DFT-PBEsol run on trigonal C3 Ta1 Ti2 (P-3m1) finished: resistivity ρ at 300 K = 15.4 μΩ cm
DFT-PBEsol run on CuPt-ordered InAlP2 (R3m) finished: volume = 22.8 Å^3/atom
PBEsol+SOC run on cubic AlSb, +3% uniaxial strain along [001] finished: computed minimum direct band gap = 1.078 eV [measured: unstrained AlSb (F-43m): smallest direct gap 2.27 eV (300 K)]
DFT-PBEsol run on NiGa (Pm-3m), on the lattice of RuGa finished: density of electronic states g(E) within roughly 0.2 eV on either side of the Fermi level = 0.525 states/eV per atom, average Fermi velocity = 6.286 10⁵ m/s, modulus of rigidity (Hill average) = 28.07 GPa, VRH Young's modulus = 76.24 GPa, C11 = 107.9 GPa, C12 = 80.49 GPa
DFT-r2SCAN run on WSiC2 (P-4m2) finished: density of electronic states g(E) within roughly 0.2 eV on either side of the Fermi level = 0.663 states/eV per atom, average Fermi velocity = 4.128 10⁵ m/s, orientationally averaged unscreened plasma frequency = 5.734 eV, in-plane Drude plasma frequency = 5.944 eV, ωp ∥ c = 5.289 eV, bulk resistivity × MFP, directional mean = 7.601 10⁻¹⁶ Ω m²
DFT-PBEsol run on rock-salt ScAs (Fm-3m), at 2 GPa finished: density of electronic states g(E) within roughly 0.2 eV on either side of the Fermi level = 0.138 states/eV per atom, orientationally averaged unscreened plasma frequency = 3.214 eV, bulk resistivity × MFP, directional mean = 36.05 10⁻¹⁶ Ω m²
DFT-PBEsol run on rock-salt SrO, -1% biaxial strain in the (001) plane finished: total energy per atom referenced to zero strain = 2.363 meV/atom, average of the two in-plane principal stresses (tension taken as positive) = -2.211 GPa
r2SCAN+rVV10 run on wurtzite CdSe (P6_3mc), -2% biaxial strain in the (0001) plane finished: mh* (harmonic average over directions) = 0.258 m_e [measured: unstrained CdSe (P63mc): hole mass 0.6 m_e]